DFT results

When an O atom (bonded to 1 In and 2 Ga; 3.05 Å from the defect) at interstitial H (charge -1; as H on metal; nearest metals Ga at 1.6 Å, Zn at 1.7 Å, Ga at 3.1 Å, Ga at 3.1 Å and Ga at 3.1 Å) in InGaZnO4 in a low-density amorphous state at 5.53 g/cm³ is calculated with HSE06 on r²SCAN geometries (remark: such values missed their lab check; a learned potential made the glass; usually not the lowest form at this charge), the ¹⁷O quadrupolar coupling constant C_Q is 5.84 MHz.